DFT results

According to r2SCAN meta-GGA, Ca2 Rh1 Ru1 Si2 in #115 has an interband ε2 (0.5 eV) of 3.2, an interband ε2 (0.75 eV) of 4.2, an interband ε2 (1 eV) of 30, an interband ε2 (1.25 eV) of 29, an interband ε2 (1.5 eV) of 19 and an interband ε2 (2 eV) of 14.

According to r2SCAN meta-GGA, Al2 Ni3 Pt4 in #12 has a magnetic moment of 0.2 μB/atom.

At the r2SCAN meta-GGA level, Ca2Ni2Rh3B4 in Fmmm shows a quadrupole coupling size (Ni) of 9.04 MHz, a highest NQR line (Ni) of 4.52 MHz, a field gradient Vzz (B) of 0.86 ×10²¹ V/m², a field gradient's asymmetry (B) of 0.70, a quadrupole coupling size (B) of 0.843 MHz and a highest NQR line (B) of 0.454 MHz.

According to r2SCAN meta-GGA, Li2CrO4·2H2O in #19 has a distance to the next valence band of 0.00 eV.

At the r2SCAN meta-GGA level, the 119Sn Mössbauer spectrum of Ti5Sn2C3 in R-3m shows an isomer shift against CaSnO3 or SnO2 (Sn) of 2.04 mm/s, a quadrupole splitting (Sn) of 2.43 mm/s, a field gradient Vzz (Sn) of -29.3 ×10²¹ V/m² and a field gradient's asymmetry (Sn) of 0.00.

According to HSE06 hybrid DFT, Ba3 Fe2 O9 Pd1 in #164 has a sizes of the largest moments within atomic spheres (Fe) of 3.61 μB.

At the r2SCAN + spin-orbit coupling level, As2 Cs3 O8 Sc1 in #164 shows a valence spin splitting of 0.00 meV, a valence spin splitting coefficient α of 0.00 eV Å, a conduction spin splitting of 0.00 meV and a conduction spin splitting coefficient α of 0.00 eV Å.

At the r2SCAN meta-GGA level, Pt1 Si3 V12 in #47 (remark: metallic, and in good metals electrons carry most of the heat) shows a bulk over shear modulus of 2.03, a longitudinal sound speed of 7.09 km/s, a transverse sound speed of 3.87 km/s, a mean sound speed of 4.31 km/s, a Debye temperature of 546 K and a minimum lattice thermal conductivity of 1.5 W/(m K).